DFT results

Ba1 Co2 Na1 O4 (#82)
functional: r2SCAN+U
E_form: -1.8 eV atom⁻¹

In2 Li2 S6 Si1 (#9)
functional: r2SCANh
E_form: -1.1 eV atom⁻¹

K2ZrO3 (potassium metazirconate) (#12)
functional: DFT (r2SCAN)
E_form: -2.7 eV atom⁻¹

Ge1 I3 (#148)
functional: rev-vdW-DF2
E_form: -0.2 eV atom⁻¹

B1 Os2 Ta1 (#62)
functional: DFT (PBE)
E_form: -0.3 eV atom⁻¹

Ag3 F4 (#14)
functional: DFT (r2SCAN)
E_form: -1.2 eV atom⁻¹

scheelite-type NaBiMo2O8 (#82)
functional: DFT (r2SCAN)
E_form: -2.0 eV atom⁻¹

B4 Nb2 Ti1 (#71)
functional: DFT (PBE)
E_form: -0.9 eV atom⁻¹

Ho1 In3 (#221)
functional: DFT (r2SCAN)
E_form: -0.5 eV atom⁻¹

Ag3 Si5 Sr2 (#115)
functional: DFT (PBE)
E_form: -0.2 eV atom⁻¹

Cr2 Ni1 S4 (#11)
functional: r2SCAN+rVV10
E_form: -0.9 eV atom⁻¹

Ca2CuO3 (dicalcium cuprate) (#71)
functional: r2SCAN+rVV10
E_form: -2.5 eV atom⁻¹

half-Heusler MnRhSb
functional: DFT (PBE)
E_form: -0.2 eV atom⁻¹

Ge1 Ir7 Zr2 (#139)
functional: DFT (PBE)
E_form: -0.6 eV atom⁻¹

Cs1 In1 S4 Sn1 (#2)
functional: DFT (PBE)
E_form: -0.7 eV atom⁻¹

BaSrTi2O6 (BST 50/50) (#225)
functional: hybrid DFT (HSE06)
E_form: -3.2 eV atom⁻¹

Bi1 O8 Rb3 V2 (#164)
functional: DFT (r2SCAN)
E_form: -2.3 eV atom⁻¹

Ag2 Al1 F6 Li1 (#225)
functional: DFT (r2SCAN)
E_form: -2.7 eV atom⁻¹

KMnO4 (I41/a)
functional: r2SCAN+rVV10
E_form: -1.6 eV atom⁻¹
measured: KMnO4 (Pnma): formation enthalpy -813.4 kJ/mol (298 K)

CsCl-type caesium iodide (#221)
functional: DFT (r2SCAN)
E_form: -1.8 eV atom⁻¹
measured: formation enthalpy -346.6 kJ/mol (298 K)

SiPN3 (Pna21)
functional: r2SCAN+rVV10
E_form: -0.9 eV atom⁻¹

Sr2MnTaO6 (I4/m)
functional: r2SCAN+U+rVV10
E_form: -3.1 eV atom⁻¹

F6 In1 Pa1 (#166)
functional: DFT (r2SCAN)
E_form: -3.5 eV atom⁻¹

Cr2 Mn1 S3 Se1 (#8)
functional: DFT (r2SCAN)
E_form: -1.0 eV atom⁻¹

Ge1 Si2 Th6 (#140)
functional: DFT (r2SCAN)
E_form: -0.6 eV atom⁻¹

Li2MgNiH4 (I-4)
functional: DFT (r2SCAN)
E_form: -0.3 eV atom⁻¹

Al1 K1 Si1 (#62)
functional: LAK
E_form: 0.0 eV atom⁻¹

K4Tl2SCl4 (P4/mnc)
functional: r2SCAN+rVV10
E_form: -1.7 eV atom⁻¹

Bi2 Pb7 Pd1 (#82)
functional: DFT (r2SCAN)
E_form: -0.1 eV atom⁻¹

CsNi(CN)2 (C2/m)
functional: DFT (r2SCAN)
E_form: 0.0 eV atom⁻¹

Cs2 Pb4 Pd1 (#140)
functional: r2SCAN+rVV10
E_form: -0.3 eV atom⁻¹

Mn1 Rh2 Si2 (#62)
functional: DFT (r2SCAN)
E_form: -0.5 eV atom⁻¹